Simulation summary

r²SCAN+rVV10 run on BrIn3Te4 (space group Pna2_1) finished: energy of formation = -0.5 eV per atom
r2SCAN run on CaMnN2 (space group Fdd2) finished: bulk modulus = 111 GPa
r2SCAN run on (102) Ag2HgMoS4 surface (space group I-42m) (remark: perhaps lowered by a distortion) finished: surface energy = 0.1 J/m²
r2SCAN run on SrCa2In2N4 (space group P-3m1) finished: density = 4.85 g/cm³, energy above competing phases = 186 meV/atom, cohesive energy = 3.86 eV/atom, states at Fermi level = 0.03 per eV per atom
r2SCAN run on B8BaMg (space group P4mm) finished: shear modulus = 131 GPa, Young's modulus = 301 GPa
r²SCAN+rVV10 run on As2MgSe6Zr (space group Pm) finished: computed band gap = 0.6 eV
r2SCAN run on Ba2CuTe3 (space group Cmcm) finished: energy of formation = -1.4 eV per atom
r2SCAN run on Ba2Sr3O5 (space group Cmcm) finished: density = 5.56 g/cm³, energy above competing phases = 27 meV/atom, cohesive energy = 5.23 eV/atom